We ran r²SCAN+rVV10 on a Bi2CdS4(0001) slab [R-3m] and found that its ionization potential is 6.5 eV.
We ran DFT-HSE06 on La2ZrO5 [Pnma] and found that its calculated smallest direct gap is 5.26 eV, its calculated electronic band gap E_g with SOC included is 5.25 eV, its mass density is 5.99 g/cc and its decomposition energy ΔE_d (compound minus competing phases) is 21 meV per atom.